Calculated properties

With RPBE on r²SCAN geometries, we obtain for dissolved Na in Cu [Fm-3m] (remark: the same calculation in r2SCAN missed its lab check on differences between solutes) an equilibrium activation enthalpy of vacancy-assisted diffusion, with its most stable site as the zero of energy of 1.31 eV.